First-principles data

We ran HSE on a substitutional F impurity at the O site complexed with a substitutional Ge impurity at the Zr site in m-ZrO2 (charge 0, spin 1/2, on the O site with 3 Zr at a mean 2.09 Å, about C1 symmetry, nucleus: O with 1 Ge at 1.89 Å and 3 Zr at 2.18 to 2.32 Å, 1.89 Å from the atom with the most spin) (remark: this charge is never the stable one) and found that its a_iso(¹⁷O) is -31.4 MHz, its ¹⁷O dipolar hyperfine coupling T (A∥ = a_iso + 2T) is -7.47 MHz, its ¹⁷O quadrupole coupling constant is -3.71 MHz, its EFG asymmetry parameter η is 0.23, its atomic spin population (Voronoi partitioning) is 0.046 electrons and its s contribution to the site's PAW-sphere spin magnetisation is 0.004 electrons.